1. RbGdPdO₃ (C2/m): r²SCAN computed least direct gap 1.29 eV